tetragonal (P42/nmc) ZrO₂ with uncompensated O vacancies on 3.12% of the O sites, pseudomorphic to the polar phase's (001) plane biaxially strained by 0%, adopting its own minimum-energy orientation, Zr₃₂O₆₂ cell
functional: r2SCAN+rVV10
remark: this method missed its lab check
average clamped static dielectric constant: 51.3
strain-clamped static relative permittivity normal to the film, fourfold axis perpendicular to the film normal: 68.3
minimum principal static dielectric constant (clamped, constant strain): 18.2
intermediate principal clamped static permittivity ε^S: 66.2
largest principal static dielectric constant at fixed strain: 69.6